First-principles data

Formula, System, Functional, Result
[Zr(CO3)(OH)2(H2O)3] dissolved in water, "pentagonal bipyramidal, singlet, ligand bound by 2 O; ligand, in any protonation state: carbonate", ωB97M-V/SMD//B3LYP-D4 with no outer waters, Zr partial atomic charge (IAO) 1.74 e; intrinsic atomic orbital (IAO) charge of the CO3 ligand -1.36 e; ⟨q_IAO⟩ of the H₂O ligands 0.18 e; mean IAO fragment charge per hydroxido ligand -0.46 e; charge of the most positive hydrogen atom in the intrinsic atomic orbital basis 0.440 e
[Zr(C3H3O4)(OH)(H2O)5]2+ (solvent: water), "dodecahedral, singlet, ligand bound by 2 carboxyl O, protonated at carboxyl O; ligand, in any protonation state: malonate", ωB97M-V/SMD//B3LYP-D4 with no outer waters, Zr partial atomic charge (IAO) 1.78 e; intrinsic atomic orbital charge on the malonate ligand -0.41 e; ⟨q_IAO⟩ of the H₂O ligands 0.21 e; IAO charge on the hydroxide ligand -0.40 e; charge of the most positive hydrogen atom in the intrinsic atomic orbital basis 0.446 e
[Zr(H2PO4)(OH)(H2O)6]2+ (solvent: water), "dodecahedral, singlet, ligand bound by 1 phosphoryl O, protonated at phosphoryl O ×2; ligand, in any protonation state: phosphate", ωB97M-V/SMD//B3LYP-D4 with no outer waters, Zr partial atomic charge (IAO) 1.79 e; intrinsic atomic orbital (IAO) charge of the H2PO4 ligand -0.60 e; ⟨q_IAO⟩ of the H₂O ligands 0.20 e; IAO charge on the hydroxide ligand -0.40 e; charge of the most positive hydrogen atom in the intrinsic atomic orbital basis 0.446 e
aqueous-phase [Zr(OH)3(H2O)3]+, "six-coordinate, distorted octahedral, singlet spin state", ωB97M-V/SMD//B3LYP-D4 with no outer waters, Zr partial atomic charge (IAO) 1.76 e; mean IAO fragment charge per hydroxido ligand -0.44 e; ⟨q_IAO⟩ of the H₂O ligands 0.18 e; charge of the most positive hydrogen atom in the intrinsic atomic orbital basis 0.443 e
[Zr(O2)(H2O)6]2+ (solvent: water), "distorted dodecahedral, singlet, ligand bound by 2 O; ligand, in any protonation state: peroxide", ωB97M-V/SMD//B3LYP-D4 with no outer waters, Zr partial atomic charge (IAO) 1.76 e; intrinsic atomic orbital (IAO) charge of the O2 ligand -0.99 e; ⟨q_IAO⟩ of the H₂O ligands 0.21 e; charge of the most positive hydrogen atom in the intrinsic atomic orbital basis 0.446 e
[Zr(C2O4)(OH)3(H2O)]⁻ dissolved in water, "distorted octahedral, singlet, ligand bound by 2 carboxyl O; ligand, in any protonation state: oxalate", ωB97M-V/SMD//B3LYP-D4 with no outer waters, Zr partial atomic charge (IAO) 1.71 e; intrinsic atomic orbital charge on the oxalate ligand -1.45 e; IAO-derived charge of the aquo ligand 0.16 e; mean IAO fragment charge per hydroxido ligand -0.47 e; charge of the most positive hydrogen atom in the intrinsic atomic orbital basis 0.435 e